First-principles data

At the HSE06 on r²SCAN+rVV10 geometries level, cation-codoped polar orthorhombic HfO2 containing Sc (6.25% of cation sites) and Mo (3.12% of cation sites) (mechanically free, single SQS configuration Hf29Sc2MoO64, uniform polarization flip, spacer layers turn polar and polar layers turn into spacers) (remark: not checked against measurements; may be too low, as this method's own top may lie elsewhere; another path to the same state is lower) shows an energy barrier for polarization reversal of 37.3 meV per formula unit. According to LDA, wurtzite Zn0.67Mg0.33O with Zr on 2.08% of the cation sites and compensating vacancies on 2.08% of the cation sites (stress-free, one quasi-random Zn30Mg16ZrO48 cell, uniform polarization reversal through the layered hexagonal structure) (remark: not checked against measurements) has an energy barrier for polarization reversal of 30.8 meV per formula unit, a reaction energy of polarization switching, E_final − E_initial, without dopant rearrangement of 2.2 meV per formula unit and a ½ΔP on switching, c-axis component of 73.9 μC/cm2. At the r²SCAN level, polar orthorhombic (Pca21) HfO2 with Y on 6.25% of the cation sites and compensating vacancies on 1.56% of the O sites ((111) film at +3% biaxial strain, one quasi-random Hf30Y2O63 cell, uniform polarization reversal through the tetragonal structure) (remark: not checked against measurements; the tetragonal structure is no minimum here, so the path may pass by others) shows an energy barrier for polarization reversal of 29.8 meV per formula unit, a reaction energy of polarization switching, E_final − E_initial, without dopant rearrangement of 13.4 meV per formula unit and a ½ΔP on switching, c-axis component of 35.1 μC/cm2. According to PBEsol, polar orthorhombic ZrO2 (space group Pca2_1) with 6.25% of the cations replaced by Nb and 3.12% of the anions replaced by N (cell relaxed to zero stress, single Zr30Nb2O62N2 SQS, all units switched together via the tetragonal structure) (remark: not checked against measurements) has an energy barrier for polarization reversal of 37.0 meV per formula unit, a reaction energy of polarization switching, E_final − E_initial, without dopant rearrangement of -1.2 meV per formula unit and a ½ΔP on switching, c-axis component of 54.0 μC/cm2. According to HSE06 on r²SCAN+rVV10 geometries, Ti-alloyed polar Pca2₁ Hf0.75Zr0.25O2 with Ti on 3.12% of cation sites (cell relaxed to zero stress, single Hf23Zr8TiO64 SQS, all units switched together via the tetragonal structure) (remark: not checked against measurements) has an energy barrier for polarization reversal of 60.4 meV per formula unit. At the LDA level, wurtzite AlN with Li on 2.08% of the cation sites and Hf on 4.17% of the cation sites (stress-free, one quasi-random Al45Hf2LiN48 cell, lowest unconstrained path found for polarization reversal in 48 formula units) (remark: not checked against measurements) shows an energy barrier for polarization reversal of 82.5 meV per formula unit. At the r²SCAN+rVV10 level, wurtzite ZnO co-doped with Na (16.7% of cation sites) and B (16.7% of cation sites) (0 GPa, one Zn32Na8B8O48 quasirandom supercell, lowest of the unconstrained ferroelectric switching paths found, 48 formula units) (remark: not checked against measurements) shows an energy barrier for polarization reversal of 64.2 meV per formula unit. At the r²SCAN+rVV10 level, cation-codoped polar orthorhombic ZrO2 containing Y (6.25% of cation sites) and W (3.12% of cation sites) (0 GPa, one Zr29Y2WO64 quasirandom supercell, lowest of the unconstrained ferroelectric switching paths found, 32 formula units) (remark: not checked against measurements) shows an energy barrier for polarization reversal of 23.5 meV per formula unit. According to r²SCAN+rVV10, wurtzite AlN with Mg on 25% of the cation sites and Hf on 25% of the cation sites, with the dopants confined to every second basal plane (stress-free, Al24Mg12Hf12N48 cell, uniform polarization reversal through the layered hexagonal structure) (remark: not checked against measurements) has an energy barrier for polarization reversal of 48.4 meV per formula unit, a reaction energy of polarization switching, E_final − E_initial, without dopant rearrangement of 0.0 meV per formula unit and a ½ΔP on switching, c-axis component of 112.6 μC/cm2. At the r²SCAN+rVV10 level, polar orthorhombic (Pca21) Hf0.5Zr0.5O2 with N on 3.12% of the anion sites and compensating vacancies on 1.56% of the O sites (ε = 0% (biaxial), (111) film, Hf16Zr16O61N2 SQS supercell, uniform P reversal along the tetragonal-mediated path) (remark: not checked against measurements) shows an energy barrier for polarization reversal of 49.9 meV per formula unit, a reaction energy of polarization switching, E_final − E_initial, without dopant rearrangement of 12.2 meV per formula unit, a ½ΔP on switching, c-axis component of 49.4 μC/cm2 and an out-of-plane component of the spontaneous polarization (P_s) of 28.8 μC/cm2. According to r²SCAN, cation-codoped polar orthorhombic ZrO2 containing La (6.25% of cation sites) and W (3.12% of cation sites) (cell relaxed to zero stress, single Zr29La2WO64 SQS, all units switched together via the tetragonal structure) (remark: not checked against measurements) has an energy barrier for polarization reversal of 21.5 meV per formula unit, a reaction energy of polarization switching, E_final − E_initial, without dopant rearrangement of -9.7 meV per formula unit and a ½ΔP on switching, c-axis component of 44.7 μC/cm2. At the HSE06 on r²SCAN+rVV10 geometries level, polar orthorhombic HfO2 (space group 29) with cation-site Be at 3.12% and compensating O vacancies on 1.56% of the O sublattice ((111)-oriented film at +2% epitaxial strain, biaxial, one Hf31BeO63 special quasirandom structure, uniform switching in which polar layers become spacers and vice versa) (remark: not checked against measurements; may be too low, as this method's own top may lie elsewhere; another path to the same state is lower) shows an energy barrier for polarization reversal of 38.0 meV per formula unit. According to LDA, ZrO2:Se in the polar Pca21 orthorhombic phase, 1.56% anion-site substitution (zero stress, Zr32O63Se supercell, homogeneous switching via Pbcm with O atoms crossing the cation planes) (remark: not checked against measurements) has an energy barrier for polarization reversal of 111.9 meV per formula unit, a reaction energy of polarization switching, E_final − E_initial, without dopant rearrangement of 0.1 meV per formula unit and a ½ΔP on switching, c-axis component of 62.6 μC/cm2. According to LDA, cation-codoped polar orthorhombic HfO2 containing Ca (3.12% of cation sites) and W (3.12% of cation sites) (cell relaxed to zero stress, single Hf30CaWO64 SQS, all units switched together via the tetragonal structure) (remark: not checked against measurements; probably an upper bound) has an energy barrier for polarization reversal of 64.1 meV per formula unit. At the PBEsol level, wurtzite Zn0.67Mg0.33O:Sc with 4.17% cation-site substitution and 2.08% of cation sites vacant for charge compensation (0 GPa, one Zn29Mg16Sc2O48 quasirandom supercell, spatially uniform +P to −P switching through P6_3/mmc) (remark: not checked against measurements) shows an energy barrier for polarization reversal of 32.4 meV per formula unit and a reaction energy of polarization switching, E_final − E_initial, without dopant rearrangement of 0.0 meV per formula unit. According to r²SCAN, Ce-alloyed polar Pca2₁ HfO2 with Ce on 6.25% of cation sites ((001)-oriented film at +3% epitaxial strain, biaxial, one Hf30Ce2O64 special quasirandom structure, uniform switching through the Pbcm phase, oxygen ions passing through the cation planes) (remark: not checked against measurements) has an energy barrier for polarization reversal of 198.2 meV per formula unit, a reaction energy of polarization switching, E_final − E_initial, without dopant rearrangement of -0.1 meV per formula unit and a ½ΔP on switching, c-axis component of 78.6 μC/cm2.